Q: What does r²SCAN+U give for Ba3LaMo3O12 (space group R3c, #161)?
A: The V/N is 20.2 Å3/atom.